Simulation summary

Q: What does DD-r²SCANH with spin-orbit coupling give for WZ InP?
A: The DD-r2SCANH minimum direct gap minus fundamental gap is 0.00 eV.